First-principles data

[r²SCAN] monoclinic TlVBr6 [C2/m] (remark: doubtful): electron effective mass = 1.34 electron masses
[r²SCAN] kesterite Cu2ZnGeSe4: electron effective mass = 0.06 electron masses